Computed values

Cr2(SO4)3 in P21/c / HSE06 hybrid DFT / max abs(m) in Cr atomic spheres 2.45 Bohr magnetons
Au3InSn in P21/m, monoclinic / r2SCAN meta-GGA / Au 5d projected DOS at the Fermi level (states/eV per Au atom) 0.084 / In 5s projected DOS at the Fermi level (states/eV per In atom) 0.14 / In 5p projected DOS at the Fermi level (states/eV per In atom) 0.40 / Sn 5s projected DOS at the Fermi level (states/eV per Sn atom) 0.082 / Sn 5p projected DOS at the Fermi level (states/eV per Sn atom) 0.49